{"compound": "Na2Li2SnO4", "space_group": "C2/m, #12", "method": "r²SCAN+D3(BJ)-ATM", "remark": "doubtful", "orientationally averaged effective hole mass (harmonic average) [m_0]": 1.783}
{"compound": "BiTeF", "space_group": "P63mc", "method": "PBEsol+SOC", "orientationally averaged effective hole mass (harmonic average) [m_0]": 0.287}